| Compound | Case | Functional | Remark | Result |
|---|---|---|---|---|
| W self-diffusion along the Σ5 (310)[001] symmetric tilt grain boundary in bcc W | - | DFT (r2SCAN) | this method missed its lab check | tungsten vacancy formation energy 2.45 eV; self-interstitial formation energy E_f^SIA of W 3.26 eV |
| dissociation of SiI3N(C(CH3)(NCH3))(CH3)* into SiI2N(C(CH3)(NCH3))(CH3)* and I* on Si-terminated IrSi(011) (b < a < c setting) | - | rev-vdW-DF2 | this method missed its lab check | energy of the activated complex relative to the reactant in the gas phase -1.46 eV |
| gaseous ZnMeI | name: iodo(methyl)zinc | CCSD(T)//ωB97X-D3(BJ) | not checked against measurements; probably a little low, as the bonds to iodine come out too short | anion vertical electron detachment energy (VEDE) 1.39 eV |
| gas-phase dissociative ionization e⁻ + SnCl4(thf) → SnCl4⁺ + THF + 2 e⁻ | thf: tetrahydrofuran | r2SCAN-D4//ωB97X-D3(BJ) | not checked against measurements | thermochemical threshold at 0 K 11.56 eV |
| H_i in a-In-Ga-Zn-O (In:Ga:Zn = 3:2:1) | independent structural model 4 with 174 atoms | HSE06 + transition-state theory with r2SCAN prefactors | a learned potential made the glass; the activation energy is too high, to judge by measurements | Arrhenius activation energy of the defect diffusivity (q = +1, 100–400 °C) 1.16 eV; log10 of the Arrhenius prefactor of the diffusivity in cm²/s for charge +1 between 100 and 400 °C -2.0 |
| hydroxylated monoclinic ZrO2(-111), with 4.5 bridging OH per nm² | reaction O-H* + Ru(EtCp)2 → O-Ru(EtCp)* + EtCpH (Ru(EtCp)2 = bis(ethylcyclopentadienyl)ruthenium) at a full inhibitor layer of aniline (bound by aniline + OH* → C6H6N* + H2O; 2.3 per nm²), 1.33 nm² cell | optB88-vdW//r2SCAN+rVV10 | not checked against measurements | energy of the separated products relative to the separated reactants 1.10 eV |
| dissociative ionization of gas-phase TiF3(NH2) by electron impact to give TiF2(NH2)⁺ + F + 2e⁻ | - | PBE0-D3(BJ)//ωB97X-D3(BJ) | not checked against measurements | thermochemical threshold at 0 K 13.76 eV |
| Ir(111)-(2×2) with 0.25 ML of O in fcc sites | Br atom (bonded to 2 Ir of the surface; accepting an H bond from O) of reacted HBr (split into Br (on Ir) and H (on O)), surface coverage 0.98 nm⁻² | PBEsol ΔSCF on r2SCAN+rVV10 geometries | not checked against measurements; other products may be lower | chemical shift of the bromine 3d5/2 binding energy relative to bromine bonded to hydrogen in HBr vapour, corrected by adding the work function of the adsorbate-free surface -2.79 eV |
| Mo(110) surface covered by half a monolayer of oxygen on triply coordinated sites in a (2×1) pattern | reaction Hf(NMe2)4 → HfC6H18N3* + C2H6N* (Hf(NMe2)4 = tetrakis(dimethylamido)hafnium), A = 1.12 nm², P = 10 Pa | transition-state theory on optB88-vdW//r2SCAN+rVV10 | r2SCAN+rVV10 missed its lab check on sticking probabilities; no saddle was found; the adsorbed molecule has a nearly broken bond; the product can fall back, so it assumes a further step that takes 1 s | log10 of the net rate per site in s⁻¹ at 150 °C, ignoring competing reactions 4.1; log10 of the net rate per site in s⁻¹ at 250 °C, ignoring competing reactions 4.1; log10 of the net rate per site in s⁻¹ at 350 °C, ignoring competing reactions 3.6; log10 of the net rate per site in s⁻¹ at 450 °C, ignoring competing reactions 0.5 |
| clean Si(001)-2×1 with rebonded SB steps | reaction AsH3(g) → AsH2* + H* (dissociative adsorption) at the two atoms of the upper terrace's last dimer (bare Si and bare Si), 4.73 nm² cell | transition-state theory on rev-vdW-DF2//r2SCAN+rVV10 | r2SCAN+rVV10 missed its lab check on barriers; the steps were kept buckled, though a level form with spins is lower in some methods | log10(rate/s⁻¹) per free site from the gas at 1 Torr, 400 °C 3.4; log10(rate/s⁻¹) per free site from the gas at 1 Torr, 600 °C 3.2; log10(rate/s⁻¹) per free site from the gas at 1 Torr, 800 °C 3.2; log10(rate/s⁻¹) per free site from the gas at 1 Torr, 1000 °C 3.2; log10(k/s⁻¹) from the adsorbed state at 400 °C 9.3; log10(k/s⁻¹) from the adsorbed state at 600 °C 10.1 |
| the reaction CHNH* → CNH* + H* on Ni-terminated δ-Ni2Si(100) (axes b < a < c) | - | harmonic transition-state theory on RPBE//rev-vdW-DF2 | - | log₁₀ of the forward rate constant k_f (s⁻¹) at 200 °C 5.9; log₁₀ of the forward rate constant k_f (s⁻¹) at 300 °C 7.4; log₁₀ of the forward rate constant k_f (s⁻¹) at 400 °C 8.5; common logarithm of the rate constant of the back reaction in s⁻¹ per site, at 300 °C and unit coverages 8.6 |
| tetragonal (P42/nmc) ZrO2 with Te on 3.12% of the cation sites | stress-free, one quasi-random Zr31TeO64 cell | DFT-PBEsol | the same calculation in r2SCAN+rVV10 missed its lab check | energy referenced to the polar Pca21 structure 34.8 meV per formula unit |
| gaseous HCNH | name: iminomethyl radical | ωB97M-V//ωB97X-D3(BJ) | - | C 2p contribution to the orbital from which the electron is removed in vertical ionisation 48 %; N 2p contribution to the orbital from which the electron is removed in vertical ionisation 27 %; C 2s contribution to the orbital from which the electron is removed in vertical ionisation 11 %; H 1s contribution to the orbital from which the electron is removed in vertical ionisation 6 %; proportion of the orbital vacated on vertical ionisation lying outside the occupied shells of the free atoms 5 %; root-mean-square radius of the orbital emptied on vertical ionisation 1.4 Å |
| isolated neutral Sc–Ga atom pair | lowest state found, E(AB) − E(A) − E(B) | scalar-relativistic MP2 | not checked against measurements | potential energy of interaction with the atoms 0.5 Å apart 1166.9 eV; potential energy of interaction with the atoms 0.6 Å apart 622.7 eV; potential energy of interaction with the atoms 0.7 Å apart 363.2 eV; potential energy of interaction with the atoms 0.8 Å apart 227.2 eV; potential energy of interaction with the atoms 0.9 Å apart 147.7 eV; potential energy of interaction with the atoms 1 Å apart 97.20 eV |
| near-interface oxygen vacancy in a-ZrO2/a-Al2O3 | 1.7 Å from interface 2 in a-ZrO2, coordinated by 1 Al and 2 Zr, E_F at the a-ZrO2 VBM, chemical potential referenced to O2 molecules | HISS | one site in one model; includes a wider rearrangement of the stack; the carrier is trapped on other atoms nearby; not converged with the cell's size; not checked against measurements | E_form(q = +1) 1.53 eV |
| CoCp(CO)2 adsorbed on Co/Si-terminated CoSi2(110) | - | optB88-vdW//rev-vdW-DF2 | the same calculation in rev-vdW-DF2 missed its lab check on binding energies | free energy of adsorption with harmonic vibrational contributions at 200 °C and 10 Pa -0.43 eV; free energy of adsorption with harmonic vibrational contributions at 300 °C and 10 Pa -0.14 eV; free energy of adsorption with harmonic vibrational contributions at 400 °C and 10 Pa 0.14 eV |